adsorbate-free Rh (111) facet, surface Rh atom (bonded to 9 Rh, and to C and Al of the adsorbate; 0.2 Å above the adsorbate-free surface's top heavy atom) beside reacted AlHMe2 (split into C2H6Al (on Rh) and H (on Rh)), at a coverage of 1.01/nm²; r2SCAN+rVV10 (remark: other products may be lower); min. Rh-Rh bond distance: 2.66 Å; length of the longest rhodium–rhodium bond: 2.83 Å; Rh(surface)-C(adsorbate) bond distance: 2.14 Å; Rh(surface)-Al(adsorbate) bond distance: 2.49 Å